Q: What does r2SCAN meta-GGA give for Ag2B2TeS2Se (C2) ((001) biaxial strain, ε = +1.2%)?
A: The static dielectric constant ε_0 is 11.6.